a slab model of the orthorhombic Pca21 Hf₀.₅Zr₀.₅O₂ (101) surface (free-standing, 8 cation layers) (polar axis c, Hf and Zr in alternate planes, with 1 HF taken up on each face per 37 Å² cell) was studied in PBEsol on r2SCAN+rVV10 geometries (remark: not checked against measurements; it may have no barrier to the lower form; sensitive to the arrangement of H; only metastable), where its vacuum level at the polarization's positive face minus that at its negative face equals -2.02 eV.